First-principles data

Within HSE06, monoclinic Zn2Si2P3Bi (C2) (remark: doubtful) is found to have an electron effective mass of 0.27 mₑ.
monoclinic MgCd2SSe2 (Cm) was studied in TASK, where its electron effective mass equals 0.23 mₑ.
monoclinic Rb3TaCO8 (Cm) was studied in r2SCAN (remark: doubtful), where its electron effective mass equals 2.27 mₑ.
hexagonal CaPdO3 (P63mc) (fixed CaNiO3 cell) was studied in r²SCAN+rVV10, where its electron effective mass equals 1.04 mₑ.
triclinic C10H5Cl2NO2 (P-1) (external pressure of 2 GPa) was studied in r²SCAN+D3(BJ) (remark: doubtful), where its electron effective mass equals 4.47 mₑ.
rhombohedral ScCd3AlO6 (R3m) was studied in LDA, where its electron effective mass equals 0.24 mₑ.
Within PBEsol, tetragonal Sr2Ag2MgO2Se2 (I4/mmm) is found to have an electron effective mass of 0.17 mₑ.
Within r2SCAN, AgNaMnTe2 (F222) (remark: doubtful) is found to have an electron effective mass of 0.66 mₑ.